Crystal	Space group	Theory	Result
TlIH6	R-3m	DFT (PBEsol)	ρ 6.064 g/cc; average nearest-neighbor distance 1.413 angstrom; cell parameter a 4.037 angstrom; lattice constant c 19.63 angstrom; mean first-shell distance ⟨R⟩ for the H site 1.043 angstrom
Y4AsP2Sb	P2/m	DFT (r2SCAN)	ρ 5.096 g/cc; average nearest-neighbor distance 2.882 angstrom